{"formula": "amorphous SiO2 surface bearing 4.1 OH groups per nm²", "case": "reaction O-H* + Mo(NtBu)2(NMe2)2 → O-Mo(NtBu)2(NMe2)* + HNMe2 (Mo(NtBu)2(NMe2)2 = bis(tert-butylimido)bis(dimethylamido)molybdenum) at a full inhibitor layer of trimethoxy(propyl)silane (bound by Si(nPr)(OMe)3 + H* → SiC5H13O2* + CH4O; 2.8 per nm²), 1.45 nm² slab cell, gas phase at 10 Pa", "xc": "transition-state theory on ωB97M-V//r2SCAN+rVV10", "remark": "not checked against measurements; from a constrained structure, not a true saddle; one patch of a glass that a learned potential made; the final products' energy is unknown; the slab has a lower form; with estimated vibrations", "base-10 logarithm of the per-site net rate in s⁻¹ at 150 °C, assuming no competing reactions": -52.9, "base-10 logarithm of the per-site net rate in s⁻¹ at 250 °C, assuming no competing reactions": -44.3, "base-10 logarithm of the per-site net rate in s⁻¹ at 350 °C, assuming no competing reactions": -38.5}
{"formula": "clean Mo(110) surface", "case": "reaction [C6H5N]H* + InMe3 → [C6H5N]InMe2* + CH4 (InMe3 = trimethylindium) at a full inhibitor layer of aniline (bound by aniline → C6H6N* + ½ H2; 2.6 per nm²), 1.54 nm² slab cell, gas phase at 10 Pa", "xc": "transition-state theory on optB88-vdW//r2SCAN+rVV10", "remark": "not checked against measurements; its electronic state is in doubt; with estimated vibrations", "base-10 logarithm of the per-site net rate in s⁻¹ at 150 °C, assuming no competing reactions": -8.8, "base-10 logarithm of the per-site net rate in s⁻¹ at 250 °C, assuming no competing reactions": -7.5, "base-10 logarithm of the per-site net rate in s⁻¹ at 350 °C, assuming no competing reactions": -6.5}
{"formula": "amorphous Al2O3 surface bearing 7.2 OH groups per nm²", "case": "reaction SiMe2(nBu)(NMe2) → SiMe2(nBu)* + NMe2* (SiMe2(nBu)(NMe2) = butyl(dimethylamino)dimethylsilane), 2.22 nm² slab cell, gas phase at 10 Pa", "xc": "transition-state theory on ωB97M-V//r2SCAN+rVV10", "remark": "r2SCAN+rVV10 missed its lab check on sticking probabilities; one patch of a glass that a learned potential made; the product can fall back, so it assumes a further step that takes 1 s; the slab has a lower form; with estimated vibrations", "base-10 logarithm of the per-site net rate in s⁻¹ at 150 °C, assuming no competing reactions": -18.2, "base-10 logarithm of the per-site net rate in s⁻¹ at 250 °C, assuming no competing reactions": -17.8, "base-10 logarithm of the per-site net rate in s⁻¹ at 350 °C, assuming no competing reactions": -17.8, "base-10 logarithm of the per-site net rate in s⁻¹ at 450 °C, assuming no competing reactions": -17.8}
{"formula": "clean W(110) surface", "case": "reaction [C2H5O]* + Mo(CO)6 → [C2H5O]Mo(CO)5* + CO at a full inhibitor layer of ethanol (bound by EtOH → C2H5O* + ½ H2; 6.7 per nm²), 1.48 nm² slab cell, gas phase at 10 Pa", "xc": "transition-state theory on rev-vdW-DF2//r2SCAN+rVV10", "remark": "not checked against measurements; from a constrained structure, not a true saddle; the final products' energy is unknown; with estimated vibrations", "base-10 logarithm of the per-site net rate in s⁻¹ at 150 °C, assuming no competing reactions": -57.2, "base-10 logarithm of the per-site net rate in s⁻¹ at 250 °C, assuming no competing reactions": -46.8, "base-10 logarithm of the per-site net rate in s⁻¹ at 350 °C, assuming no competing reactions": -39.6}
{"formula": "amorphous Si3N4 surface with 4.3 NH2 nm⁻² and 4.3 NH nm⁻²", "case": "reaction N-H* + HfCp(OMe)3 → N-Hf(C5H5)(OMe)2* + MeOH (HfCp(OMe)3 = (cyclopentadienyl)trimethoxohafnium) at a full inhibitor layer of acetylacetone (enol) (bound by Hacac + NH2* → C5H7O2* + NH3; 3.4 per nm²), 1.16 nm² slab cell, gas phase at 10 Pa", "xc": "transition-state theory on ωB97M-V//r2SCAN+rVV10", "remark": "not checked against measurements; from a constrained structure, not a true saddle; its edge-sharing tetrahedra may be unusually reactive; one patch of a glass that a learned potential made; the final products' energy is unknown; the slab has a lower form; with estimated vibrations", "base-10 logarithm of the per-site net rate in s⁻¹ at 150 °C, assuming no competing reactions": -47.0, "base-10 logarithm of the per-site net rate in s⁻¹ at 250 °C, assuming no competing reactions": -39.1, "base-10 logarithm of the per-site net rate in s⁻¹ at 350 °C, assuming no competing reactions": -33.7}
{"formula": "pristine TiN(100)", "case": "reaction [C6H5S]* + Ru(tmm)(CO)3 → [C6H5S]Ru(tmm)(CO)2* + CO (Ru(tmm)(CO)3 = tricarbonyl(trimethylenemethane)ruthenium) at a full inhibitor layer of benzenethiol (bound by PhSH → C6H5S* + ½ H2; 2.8 per nm²), less one molecule per cell,, 1.78 nm² slab cell, gas phase at 10 Pa", "xc": "transition-state theory on rev-vdW-DF2//r2SCAN+rVV10", "remark": "not checked against measurements; an unconfirmed saddle; its electronic state is in doubt; with estimated vibrations", "base-10 logarithm of the per-site net rate in s⁻¹ at 150 °C, assuming no competing reactions": -11.4, "base-10 logarithm of the per-site net rate in s⁻¹ at 250 °C, assuming no competing reactions": -9.7, "base-10 logarithm of the per-site net rate in s⁻¹ at 350 °C, assuming no competing reactions": -8.5}
{"formula": "hydroxylated m-ZrO2(-111) slab carrying 4.5 bridging OH per nm²", "case": "reaction Zr(NMe2)4 → Zr(NMe2)3* + NMe2* (with further changes of bonds; Zr(NMe2)4 = tetrakis(dimethylamido)zirconium), 1.33 nm² slab cell, gas phase at 10 Pa", "xc": "transition-state theory on ωB97M-V//r2SCAN+rVV10", "remark": "r2SCAN+rVV10 missed its lab check on sticking probabilities; a lower path may exist; includes a rearrangement of the surface; other bonds change too; with estimated vibrations", "base-10 logarithm of the per-site net rate in s⁻¹ at 150 °C, assuming no competing reactions": -3.4, "base-10 logarithm of the per-site net rate in s⁻¹ at 250 °C, assuming no competing reactions": -0.2, "base-10 logarithm of the per-site net rate in s⁻¹ at 350 °C, assuming no competing reactions": 2.0, "base-10 logarithm of the per-site net rate in s⁻¹ at 450 °C, assuming no competing reactions": 3.4}
{"formula": "bare Ru(0001)", "case": "reaction Ta(NtBu)(NMe2)3 → Ta(NMe2)3* + NtBu* (Ta(NtBu)(NMe2)3 = (tert-butylimido)tris(dimethylamido)tantalum), 1.01 nm² cell, gas at 10 Pa", "xc": "transition-state theory on optB88-vdW//r2SCAN+rVV10", "remark": "r2SCAN+rVV10 missed its lab check on sticking probabilities; crowded by its periodic images; the product can fall back, so it assumes a further step that takes 1 s; with estimated vibrations", "base-10 logarithm of the per-site net rate in s⁻¹ at 150 °C, assuming no competing reactions": -0.9, "base-10 logarithm of the per-site net rate in s⁻¹ at 250 °C, assuming no competing reactions": -0.5, "base-10 logarithm of the per-site net rate in s⁻¹ at 350 °C, assuming no competing reactions": -0.3, "base-10 logarithm of the per-site net rate in s⁻¹ at 450 °C, assuming no competing reactions": -0.1}
{"formula": "a-HfO2 (F coverage: 6.7 nm⁻²)", "case": "reaction SiMe3(NMe2) → SiMe3* + NMe2* (SiMe3(NMe2) = (dimethylamino)trimethylsilane), 1.19 nm² slab cell, gas phase at 10 Pa", "xc": "transition-state theory on HSE06-D3(BJ)//r2SCAN+rVV10", "remark": "r2SCAN+rVV10 missed its lab check on sticking probabilities; a lower path may exist; one patch of a glass that a learned potential made; the product can fall back, so it assumes a further step that takes 1 s; the slab has a lower form; with estimated vibrations", "base-10 logarithm of the per-site net rate in s⁻¹ at 150 °C, assuming no competing reactions": -5.5, "base-10 logarithm of the per-site net rate in s⁻¹ at 250 °C, assuming no competing reactions": -4.4, "base-10 logarithm of the per-site net rate in s⁻¹ at 350 °C, assuming no competing reactions": -6.1, "base-10 logarithm of the per-site net rate in s⁻¹ at 450 °C, assuming no competing reactions": -7.4}
{"formula": "amorphous Ta2O5 surface bearing 4.7 OH groups per nm²", "case": "reaction [C2H5O]* + Hf(NMe2)4 → NMe2* + [C2H5O]Hf(NMe2)3 (Hf(NMe2)4 = tetrakis(dimethylamido)hafnium) at a full inhibitor layer of ethanol (bound by EtOH + OH* → C2H5O* + H2O; 4.7 per nm²), less one molecule per cell,, 1.27 nm² slab cell, gas phase at 10 Pa", "xc": "transition-state theory on ωB97M-V//r2SCAN+rVV10", "remark": "not checked against measurements; in the adsorbed product the ligand only bridges to the surface; no saddle was found; one patch of a glass that a learned potential made; the products lie above the transition state; the slab has a lower form; with estimated vibrations", "base-10 logarithm of the per-site net rate in s⁻¹ at 150 °C, assuming no competing reactions": 1.7, "base-10 logarithm of the per-site net rate in s⁻¹ at 250 °C, assuming no competing reactions": 4.0, "base-10 logarithm of the per-site net rate in s⁻¹ at 350 °C, assuming no competing reactions": 4.0}
{"formula": "clean Pt(111) surface", "case": "reaction MoCl5 → MoCl4* + Cl* at a full inhibitor layer of 3-hexyne (bound by hexyne → C6H9* + ½ H2; 3.0 per nm²), less one molecule per cell,, 1.67 nm² slab cell, gas phase at 10 Pa", "xc": "transition-state theory on r2SCAN+rVV10", "remark": "not checked against measurements; an unconfirmed saddle; the product can fall back, so it assumes a further step that takes 1 s; with estimated vibrations", "base-10 logarithm of the per-site net rate in s⁻¹ at 250 °C, assuming no competing reactions": -2.1, "base-10 logarithm of the per-site net rate in s⁻¹ at 400 °C, assuming no competing reactions": -1.5, "base-10 logarithm of the per-site net rate in s⁻¹ at 550 °C, assuming no competing reactions": -3.0}
{"formula": "clean Cu(111) surface", "case": "reaction [C4H9S]* + Ru(EtCp)2 → EtCp* + [C4H9S]Ru(EtCp) (Ru(EtCp)2 = bis(ethylcyclopentadienyl)ruthenium) at a full inhibitor layer of butanethiol (bound by BuSH → C4H9S* + ½ H2; 6.1 per nm²), 1.48 nm² slab cell, gas phase at 10 Pa", "xc": "transition-state theory on rev-vdW-DF2//r2SCAN+rVV10", "remark": "not checked against measurements; a surface atom is drawn up, over an unknown barrier; an inhibitor lifts off the surface, over an unknown barrier; from a constrained structure, not a true saddle; includes a rearrangement of the surface; the final products' energy is unknown; the top may be a constrained point on the way into the layer; with estimated vibrations", "base-10 logarithm of the per-site net rate in s⁻¹ at 150 °C, assuming no competing reactions": -42.6, "base-10 logarithm of the per-site net rate in s⁻¹ at 250 °C, assuming no competing reactions": -34.6, "base-10 logarithm of the per-site net rate in s⁻¹ at 350 °C, assuming no competing reactions": -29.1}